DFT results

Within rigid-ion Morse (force field), tetragonal SrTiO3 (space group I4/mcm) (+3% shear strain between [110] and [001]) (remark: doubtful) is found to have a strain energy of 4.274 meV per atom and a shear stress of 3.786 GPa.
ordered Al₀.₅Ga₀.₅N (space group P3m1) was studied in PBE, where its elastic stiffness c33 equals 368.5 GPa, its elastic stiffness c44 equals 96.91 GPa, its ν (Hill average) equals 0.246, its Vickers hardness (empirical model) equals 16.93 GPa, its longitudinal wave velocity of the polycrystalline aggregate equals 8.485 km s⁻¹ and its transverse sound velocity v_t of the polycrystalline aggregate equals 4.924 km s⁻¹.
ordered Sc₀.₈In₀.₂N (space group R3̄m) was studied in PBE, where its atomic volume equals 11.8 Å^3/atom.
Within rev-vdW-DF2, rock salt tin selenide (space group Fm3̄m) ((001) plane strained biaxially by -0.75%) is found to have a frequency of the lowest Γ-point optical mode (negative values denote imaginary frequencies) of 21.73 cm-1.
Within r2SCAN, silica (space group P6₃22) ((112̄0) plane strained biaxially by +1.5%) (remark: doubtful) is found to have a hole effective mass (harmonic mean over directions) of 1.730 mₑ.
beta-hafnium molybdate ((001) plane strained biaxially by +1%) was studied in SevenNet-0 (machine-learned potential), where its atomic volume equals 13.6 Å^3/atom.
NiBi₂ (space group P31m) (same cell size and shape as PtBi₂) was studied in PBEsol, where its calculated bandgap equals 0.00 eV.
Within PBE, scandium niobate (space group P4̄m2) (remark: doubtful) is found to have an electron effective mass of 0.64 mₑ.
Within LDA, VWO5 (space group Pmn21) (+2.4% biaxial strain in the (001) plane, other dimensions held) is found to have an electronic density of states near the Fermi level (within about 0.4 eV) of 0.208 states/eV per atom, a spin polarisation in the vicinity of the Fermi level of 66.72 % and a largest atomic spin magnetic moment of 0.795 μ_B.
Within r2SCAN+rVV10, InAlO₃ (space group R3m) ((112̄0) plane strained biaxially by -1%) is found to have an electron effective mass of 0.29 mₑ.
ordered Ba₀.₅Ca₀.₅MnBi₂ (space group P4mm) ((100) plane strained biaxially by +2%) was studied in PBE (remark: not the ground state), where its spin polarisation in the vicinity of the Fermi level equals -18.83 % and its largest atomic spin magnetic moment equals 3.885 μ_B.
Within r2SCAN, TiIrCo₂ (space group P4/mmm) ((110) plane strained biaxially by -0.5%) is found to have a lattice constant a of 3.658 Å, a lattice parameter c of 3.646 Å, a density of 12.18 g cm⁻³, an average nearest-neighbour interatomic distance of 2.576 Å, a shortest Co nearest-neighbour distance of 2.576 Å and a maximum first-shell bond length around cobalt of 2.597 Å.
TaSbSe₅ (space group I4mm) was studied in r2SCAN, where its density equals 3.485 g cm⁻³, its average nearest-neighbour interatomic distance equals 2.488 Å, its lattice constant a equals 6.591 Å, its lattice parameter c equals 15.30 Å and its mean bond length between the Se site and its 2 nearest neighbours equals 2.662 Å.
Within PBE, ordered In₀.₅Al₀.₅Sb (space group R3m) (sheared by +2.25% between the [11̄00] and [0001] axes) is found to have a calculated direct gap E_g,dir of 0.173 eV.
Within PBE, ordered In₀.₅Ga₁.₅O₃ (space group Cm) ((010) plane strained biaxially by +4.5%) is found to have an atomic volume of 12.7 Å^3/atom.
SrGeCO (space group P3m1) was studied in MACE-MPA-0 (machine-learned potential), where its formation energy from the elements equals -0.73 eV atom⁻¹.
ordered Zr₀.₅Ti₀.₅Ge (space group P4/mmm) was studied in PET-OMAD-S (machine-learned potential), where its bulk modulus B_0 equals 114 GPa.
HfSn₂GeO₈ (space group Pm) was studied in SevenNet-l3i5 (machine-learned potential), where its bulk modulus B_0 equals 153 GPa.
Within PBEsol, PtTe (space group Fm3̄m) is found to have an electronic density of states near the Fermi level (within about 0.2 eV) of 0.527 states/eV per atom, an average electron speed at the Fermi level of 11.33 10⁵ m/s and a ΔE (vs. R3̄m phase) of 158.0 meV per atom.
Sb2Se2Te (space group R-3m) was studied in PET-OMAD-S (machine-learned potential) (remark: doubtful: it includes the strain energy of another functional's geometry), where its formation energy from the elements equals -0.18 eV atom⁻¹.
MoNbTi2O8 (space group C2/m) was studied in PBEsol, where its atomic volume equals 10.9 Å^3/atom.
Within PBE0@PBE, a two-dimensional (2D) nanosheet of Bi₅SbSeTe₈ (+1.5% uniaxial strain along the shortest lattice vector) is found to have an electron affinity χ of 4.15 eV.
Within PET-OMat-S (machine-learned potential), PdCo2Ni (space group P4/mmm) is found to have a formation energy from the elements of 0.07 eV atom⁻¹.
Within PET-OMAD-S (machine-learned potential), Ge3Si (space group P3m1) is found to have an atomic volume of 22.0 Å^3/atom.